| crystal | space group | method | result |
|---|---|---|---|
| Nb5Ta2N7 | P-6m2, No. 187 | GGA-PBEsol | shear modulus (VRH average) 235.4 GPa; Hill Young's modulus EH 575.1 GPa; second-order elastic constant C11 622.1 GPa; second-order elastic constant C12 219.0 GPa; second-order elastic constant C13 151.4 GPa |
| ordered InP0.5As0.25Sb0.25 | Amm2, No. 38 | SevenNet-l3i5 (machine-learned potential) | shear modulus (VRH average) 23.66 GPa; Hill Young's modulus EH 60.65 GPa; Poisson's ratio νH in the Hill approximation 0.282; theoretical Vickers hardness (Hv, empirical model) 3.573 GPa |
| LaPtBN | P4/nmm | PET-OMAD-S (machine-learned potential) | shear modulus (VRH average) 62.06 GPa; Hill Young's modulus EH 164.4 GPa; second-order elastic constant C11 249.3 GPa; second-order elastic constant C12 122.5 GPa; second-order elastic constant C13 78.85 GPa; second-order elastic constant C33 349.2 GPa |
| Y5Fe2 | C2/c | MACE-MPA-0 (machine-learned potential) | shear modulus (VRH average) 22.40 GPa; Hill Young's modulus EH 58.52 GPa; Poisson's ratio νH in the Hill approximation 0.306; polycrystalline longitudinal sound velocity 3.916 km/s; transverse sound velocity vt of the polycrystalline aggregate 2.070 km/s; elastic Debye temperature θD 234.9 K |
| CoHfGe | P-62m, No. 189 | SevenNet-l3i5 (machine-learned potential) | shear modulus (VRH average) 53.20 GPa; Hill Young's modulus EH 144.2 GPa; second-order elastic constant C11 221.1 GPa; second-order elastic constant C12 124.1 GPa; second-order elastic constant C13 145.4 GPa; second-order elastic constant C33 231.3 GPa |
| europium hydride chloride | P4/nmm, No. 129 | vdW-DF2 | shear modulus (VRH average) 24.32 GPa; Hill Young's modulus EH 61.25 GPa; second-order elastic constant C11 76.06 GPa; second-order elastic constant C12 25.03 GPa; second-order elastic constant C13 30.37 GPa; second-order elastic constant C33 59.38 GPa |
| RhTaZr2 | P4/mmm, No. 123 | PET-OMAD-S (machine-learned potential) | shear modulus (VRH average) 40.04 GPa; Hill Young's modulus EH 109.8 GPa; second-order elastic constant C11 182.1 GPa; second-order elastic constant C12 149.3 GPa; second-order elastic constant C13 106.4 GPa; second-order elastic constant C33 196.7 GPa |
| NiAl2O4 | Fd-3m | PET-OMat-S (machine-learned potential) | shear modulus (VRH average) 76.10 GPa; Hill Young's modulus EH 200.9 GPa; second-order elastic constant C11 246.1 GPa; second-order elastic constant C12 155.9 GPa; second-order elastic constant C44 108.1 GPa; Poisson's ratio νH in the Hill approximation 0.320 |